Within r2SCAN, a Σ3(112) grain boundary in W with P in hole 1 is found to have an average segregation energy per defect of -1.05 eV, an excess volume V_ex of 1.01 Å and a specific GB resistivity γ of 1.301 fΩ m².
Within LDA (SIESTA, on a learned potential's structure, basis: double-ζ polarised, mesh ang: 28, reach ang: 12, transmission mesh ang: 130), a Σ5 CSL boundary in Mo with a (210) boundary plane is found to have a specific GB resistivity γ of 0.803 fΩ m².
F hopping along Si²⁺-O-Si³⁺ at a Si(110)/SiO2 interface, model C (across 11: Si-O-Si 135°) with charge -1 was studied in HSE06, where its formation energy ΔE_f w.r.t. the atom in c-Si and a host carrying the same net charge equals -1.99 eV, its net energy change on hopping equals -0.450 eV and its diffusion barrier equals 1.24 eV.
the Si diffusion step along Si⁰–Si²⁺–O in SiO₂/Si(110) interface model D (entry 25, d(Si–Si) = 2.35 Å, ∠Si–O–Si = 134°) at strain ε = -0.1% was studied in HSE06 (VASP, on a learned potential's structure, mesh: 2), where its E_f (relative to the atom in c-Si) equals 2.70 eV.
the Co Σ9(114) GB (model 2) with two interstitial C atoms at positions 1 and 3 was studied in r2SCAN, where its average segregation energy per defect equals -0.8 eV, its grain boundary energy equals 0.19 J m-2, its excess volume V_ex equals 0.328 Å and its specific GB resistivity γ equals 0.926 fΩ m².
a Σ5(210) grain boundary in molybdenum with oxygen segregated to interstitial site 1 was studied in r2SCAN (our DFT code, on a learned potential's structure, mesh ang: 32), where its average segregation energy per defect equals -2.97 eV.
a Σ5(310) grain boundary in Mo with S in hole 1 and S in hole 2 was studied in r2SCAN, where its average segregation energy per defect equals -2.45 eV, its excess volume V_ex equals 1.89 Å and its specific GB resistivity γ equals 2.292 fΩ m².
Within r2SCAN (CP2K, on a learned potential's structure, mesh ang: 28, transmission mesh ang: 130), a Σ13 coincidence site lattice boundary on the (320) plane in copper is found to have a specific GB resistivity γ of 0.12 fΩ m².
P_Si at the a-Hf₀.₅₀Si₀.₅₀/Si contact (plane 5, site 1, 4 Si neighbours, sample 2) was studied in r2SCAN (VASP, unrelaxed, k points: 2, spin orbit: False), where its impurity segregation energy from the bulk equals -0.21 eV and its change in electron Schottky barrier height equals -0.600 eV.
the Si₀.₅Ge₀.₅/amorphous Ti₀.₅₀(Si,Ge)0.50 interface (sample 13) with Se in place of Si at site 2 of layer 4 (neighboring atoms: 2 Ge and 2 Si) was studied in a tunnelling model on HSE06 with spin–orbit coupling, where its log10 of the specific contact resistivity in Ω·cm² equals -9.43.
the Σ13(320) Cu grain boundary co-doped with C in interstitial position 2 and S on the open Cu site was studied in LDA (CP2K, on a learned potential's structure), where its specific GB resistivity γ equals 0.918 fΩ m².
Si-site P at the junction of amorphous Ti₀.₅₀Si₀.₅₀ with Si (sample no. 11, layer 1, site no. 3, local environment: 6 Ti, 2 Si) was studied in r2SCAN (VASP, relaxed), where its impurity segregation energy from the bulk equals -1.01 eV, its change in electron Schottky barrier height equals -0.012 eV and its volume expansion caused by the dopant equals 0.338 Å^3.